{"compound": "AlGa3N4", "space_group": "Pm", "method": "HSE06", "ΔE_f [eV atom⁻¹]": -0.79}
{"compound": "Bi2CuI7", "space_group": "P1", "system": "(1-11) surface", "method": "r2SCAN+rVV10", "surface energy σ [J m-2]": 0.22}
{"compound": "In5Se2S4", "space_group": "R-3m", "method": "r2SCAN", "magnetic moment [μB per atom]": 0.00}
{"compound": "KTaWO6", "space_group": "P3", "method": "r2SCANh", "static dielectric constant κ": 11.8}
{"compound": "Hf5Ir3B", "space_group": "P63/mcm", "method": "PBEsol", "magnetic moment [μB per atom]": 0.00}
{"compound": "Th5Sb3", "space_group": "P4/mmm", "system": "(001) surface plane", "method": "r2SCAN", "surface energy σ [J m-2]": 0.70}
{"compound": "Zn4Be3Si3O13", "space_group": "P-43n", "system": "(110) surface", "method": "r2SCAN", "remark": "may be polar", "surface energy σ [J m-2]": 1.86}
{"compound": "AlBe2MgAgTe5", "space_group": "P1", "method": "r2SCAN+rVV10", "mean atomic volume [Å³/atom]": 27.4}
{"compound": "LaPr6Pd", "space_group": "P-6m2", "method": "r2SCAN", "remark": "4f moments left out; the magnetic order is undecided", "maximum local magnetic moment [μB]": 0.39, "net magnetization [T]": 0.00, "magnitude of the spin polarisation P at the Fermi energy [%]": 0.00, "ferromagnetic stabilization energy relative to the lowest competing magnetic order [meV per magnetic atom]": -1}
{"compound": "NbAlMg2O6", "space_group": "R3", "method": "r2SCAN", "bulk modulus B_0 [GPa]": 176}
{"compound": "Mg3HgTe4", "space_group": "I-42m", "system": "carriers: electrons", "method": "a model fitted to full electron-phonon transport (PBEsol, on bands fitted to HSE06's, with spin-orbit coupling)", "maximum n-type power factor (direction-averaged, from a model fitted to full matrix elements) [μW/(cm K²)]": 5.0}
{"compound": "YAlN2", "space_group": "P3121", "method": "r2SCAN", "piezoelectric d coefficient for hydrostatic loading [pC/N]": 0.0, "maximum shear-mode piezoelectric charge coefficient [pC/N]": 12.6, "max. thickness-shear k² [%]": 8.5}
{"compound": "Nb2Ta4C5", "space_group": "C2/m", "method": "r2SCAN, from the Fermi surface", "average Drude plasma frequency [eV]": 3.82}
{"compound": "MoTiSi4", "space_group": "Cccm", "method": "PBEsol", "ΔE_f [eV atom⁻¹]": -0.56}
{"compound": "Nb3Al5O12", "space_group": "P-3c1", "system": "gap: HSE06, wavelength: 589, thickness: 500", "method": "r2SCAN with independent particles and HSE06's gap, where absorption reaches 1 per μm", "remark": "by direct transitions alone, 0.10 eV above the indirect gap", "photon energy at which the absorption coefficient reaches 1 μm⁻¹ [eV]": 2.66}
{"compound": "RbCuHfS3", "space_group": "Cmcm", "system": "(130) surface", "method": "r2SCAN", "surface energy σ [J m-2]": 0.44}